{"compound": "near-interface V_Ge at SiO2/relaxed Si0.25Ge0.75(001)", "system": "6.1 Å into the Si0.25Ge0.75 from interface 2, at a site bonded to 3 Ge + 1 Si", "method": "DFT-HSE06", "remark": "one site in one model; one charge is only metastable; this method missed its lab check", "vertical transition level relative to the valence band maximum of Si0.25Ge0.75, q = -3 → -4 [eV]": 1.26, "lattice relaxation energy following the vertical -3 → -4 transition [eV]": 0.16, "vertical transition level relative to the valence band maximum of Si0.25Ge0.75, q = -4 → -3 [eV]": 1.00, "lattice relaxation energy following the vertical -4 → -3 transition [eV]": 0.10, "total mass-weighted displacement, -3/-4 [amu^½ Å]": 2.6}
{"compound": "amorphous Ga-Zn mixed oxide with a molar Ga-to-Zn ratio of 1:1", "system": "Zn atom (with a share of the trapped electrons; neighbours O at 1.92, 1.99 and 2.00 Å; nearest metal Zn at 2.55 Å; 1.64 Å from the defect) at an O vacancy (charge 0; the missing O was bonded to 1 Ga and 3 Zn; nearest metals Zn at 1.6 Å, Zn at 1.6 Å, Zn at 1.9 Å, Ga at 2.2 Å and Ga at 3.2 Å)", "method": "HSE06 ΔSCF on r2SCAN geometries", "remark": "not checked against measurements; a learned potential made the glass", "core-electron binding energy shift ΔCEBE of Zn 2p from the Zn mean in the defect-free film [eV]": 0.03}
{"compound": "cubic Sc2O3", "space_group": "No. 206", "system": "F(i)", "method": "DFT-HSE06", "remark": "a lower state may be missing; the guest may have taken a host atom's site; a further charge may be stable; this method missed its lab check", "maximum stable charge state, q_max [e]": 2}
{"compound": "the (100) surface of β (C2/m) Ga2O3", "system": "with water at a chemical potential of -1.5 eV from a free molecule's energy at 0 K, lowest termination found", "method": "r2SCAN+rVV10", "remark": "not checked against measurements", "γ [J m⁻²]": 0.89, "water uptake per unit area [H2O per nm²]": 0}
{"compound": "O vacancy in the near-interface region of amorphous SiO2 on a single MoS2 layer", "system": "4.5 Å into the amorphous SiO2 from interface 1, total charge 0, reaction: Si-Si + a free H atom → Si• + H-Si, or a bridge of H", "method": "r2SCAN+rVV10", "remark": "one path at one site in one model; may include a change elsewhere in the stack; a doubtful saddle; no saddle lies above both ends; not checked against measurements", "backward barrier [eV]": 0.79}
{"compound": "amorphous In-Ga-Zn-O (In:Ga:Zn = 2:1:3)", "system": "O atom (neighbours Zn at 1.99 Å (which has 4 O), Zn at 2.04 Å (4 O), Zn at 2.06 Å (4 O), In at 2.21 Å (5 O); 3.72 Å from the defect) at interstitial H (charge -1; as H on metal; nearest metals Zn at 1.7 Å, Zn at 1.7 Å, Zn at 2.5 Å, Zn at 2.7 Å and In at 3.0 Å)", "method": "LAK on r2SCAN geometries", "remark": "such values missed their lab check; a learned potential made the glass; usually not the lowest form at this charge; includes a lasting rearrangement of the glass", "¹⁷O quadrupole coupling constant (C_Q) [MHz]": -0.91, "η_Q": 0.45}
{"compound": "hydroxylated h-La2O3(0001) with 10.0 OH/nm²", "system": "reaction OH* + tBuOH → OtBu* + H2O (surface group's replacement), 1.20 nm² cell", "method": "HSE06-D3(BJ)//r2SCAN+rVV10", "remark": "not checked against measurements; the product isn't quite the equation's", "reaction energy from separated reactants to separated products [eV]": -0.12, "reaction energy ΔE, separated reactants → adsorbed products (before desorption) [eV]": -0.72, "desorption energy of the volatile product [eV]": 0.60}
{"compound": "Si0.5Ge0.5(100)-(2×1), with one H on each dimer atom", "system": "etch step H2O2(g) → H2O (near the surface, with no covalent bond to it) + O (on the site's neighbour Si and a further Ge), with the surface's Si-Ge parted (the first reaction of H2O2 near the Si-Si back bond of (*Ge)(*GeH)(*Si)SiH), near the site: one Si that starts bonded to Si at 2.36, Si at 2.36, Si at 2.39 and Ge at 2.41 Å, 1.22 nm² cell", "method": "r2SCAN+rVV10", "remark": "its k-points omit Γ, so the gap may be too wide; one random arrangement of the alloy", "pre-reaction highest occupied energy level of the slab with respect to vacuum [eV]": -5.06, "lowest unoccupied level of the slab relative to the vacuum level before reaction [eV]": -3.37}